First-principles data

Sn7Si [I-42m] / r2SCAN / near-Fermi-level density of states (DOS, window half-width ≈ 0.4 eV): 0.419 states/eV per atom
orthorhombic PtSi [Pnma], neutral Si-on-Pt antisite, 32-atom cell / r2SCAN / near-Fermi-level density of states (DOS, window half-width ≈ 0.4 eV): 0.267 states/eV per atom
HfZr₂N₃ [P3̄m1] / PBE / near-Fermi-level density of states (DOS, window half-width ≈ 0.4 eV): 0.317 states/eV per atom
cubic ReO₃, substitutional Ta impurity at the Re site, site fraction 1/8 / r2SCAN (remark: doubtful: the k-mesh, or the interpolation on it, may be too coarse) / near-Fermi-level density of states (DOS, window half-width ≈ 0.4 eV): 0.226 states/eV per atom
ordered Hf₀.₅Zr₀.₅N [P6̄m2] / LDA / near-Fermi-level density of states (DOS, window half-width ≈ 0.4 eV): 0.246 states/eV per atom
NiCoIrSi₆ [Imm2] / r2SCAN+rVV10 / near-Fermi-level density of states (DOS, window half-width ≈ 0.4 eV): 0.233 states/eV per atom
TaTiW2 [P2/m] / r2SCAN / near-Fermi-level density of states (DOS, window half-width ≈ 0.4 eV): 0.999 states/eV per atom
TiSi [Cmmm], substitutional In impurity at the Si site, biaxial ε_∥ = +0.8% on (010), doping level 1/16 / PBE / near-Fermi-level density of states (DOS, window half-width ≈ 0.4 eV): 0.609 states/eV per atom